First-principles data

At the DFT (PBEsol) level, a (001) slab of tetragonal WSi₂ (15.7 Å thick layer) (remark: doubtful: it includes the strain energy of another functional's geometry) shows a surface formation energy of 2.81 J/m2.

According to r2SCAN meta-GGA, a (010) slab of TaNbN₂ (Imm2) (8.6 Å thick layer) (remark: doubtful: it includes the strain energy of another functional's geometry) has a surface formation energy of 3.42 J/m2.

At the DFT (PBEsol) level, a (101̄0) slab of VMoN₂ (P3̄m1) (9.6 Å thick layer) shows a surface formation energy of 2.37 J/m2.

At the PET-OMat-S (machine-learned potential) level, a (112̄0) slab of CuPt-type InAlP₂ (8.1 Å thick layer) shows a surface formation energy of 0.67 J/m2.

According to DFT-LDA, the (100) surface of Ti4CN (I-4m2) (8.3 Å film) (remark: doubtful: it includes the strain energy of another functional's geometry) has a surface formation energy of 2.23 J/m2.

At the PET-MAD-S 1.6 (machine-learned potential) level, the (11-20) surface of NbSiC2 (R3m) (9.6 Å film) shows a surface formation energy of 2.04 J/m2.

At the DFT (PBE) level, a (110) slab of B2 CoAl (Pm3̄m) (10.0 Å thick layer) (remark: doubtful: it includes the strain energy of another functional's geometry) shows a surface formation energy of 2.13 J/m2.

At the DFT-LDA level, a (101̄0) slab of RbC₈ (P6/mmm) (12.9 Å thick layer) (remark: doubtful: it includes the strain energy of another functional's geometry) shows a surface formation energy of 2.94 J/m2.

According to PET-OMat-S (machine-learned potential), a (0001) slab of trigonal Te (P3₁21) (13.9 Å thick layer) has a surface formation energy of 0.40 J/m2.

At the DFT-LDA level, a (010) slab of Ga₃P₂As (Cm) (17.5 Å thick layer) (remark: doubtful: it includes the strain energy of another functional's geometry) shows a surface formation energy of 0.88 J/m2.

According to PBE+D3(BJ), the (111) surface of cubic Ag2O (Pn-3m) (13.6 Å film) (remark: doubtful: it includes the strain energy of another functional's geometry) has a surface formation energy of 0.74 J/m2.

According to r2SCAN meta-GGA, a (111) slab of Ta₃Cu (Pm3̄m) (7.0 Å thick layer) (remark: doubtful: it includes the strain energy of another functional's geometry) has a surface formation energy of 2.45 J/m2.